Simulation summary

* orthorhombic FeGa2S5 in Pnnm, orthorhombic: r²SCAN+rVV10 ΔH_f -0.61 eV/atom
* monoclinic LaHfFe2 in P2/m, monoclinic: r2SCAN net magnetic moment μ 0.94 Bohr magnetons per atom
* tetragonal CdZnGe2P4 in I-4, tetragonal, light: 520, lifetime: 1, gap: HSE06, bands: semilocal: a photovoltaic cell's simulation (drift-diffusion, with HSE06's gap and AMSET on r²SCAN's bands) power conversion efficiency under 520 nm laser illumination 50.6 %, Voc (520 nm laser) 1.42 V, short-circuit current per unit incident power under 520 nm laser illumination 410 mA/W, PV cell fill factor under monochromatic laser light at 520 nm 87 %
* hexagonal Nb2CuAl3 in P63/mmc, hexagonal: r2SCAN mean atomic volume 15.1 A^3/atom
* orthorhombic Mn3InAl5 in Cmcm, orthorhombic: r2SCAN crystal density 4.58 g/cm³, formation energy with respect to competing phases 201 meV per atom, atomisation energy per atom 3.39 eV/atom, DOS at the Fermi level 0.42 per eV per atom
* orthorhombic Sr3Mo2Al3 in Cmcm, orthorhombic: r2SCAN (remark: the magnetic order is undecided) maximum local magnetic moment 0.07 Bohr magnetons, μ_0M_s 0.01 T, magnitude of the spin polarisation of the Fermi-level density of states 9 %
* orthorhombic BaLa3As3S in Cmcm, orthorhombic: r2SCAN ΔH_f -1.93 eV/atom
* cubic Zn2Co3IrS8 in P4332, cubic, (100) facet, NSP calculation: r2SCAN surface energy γ 1.01 J/m²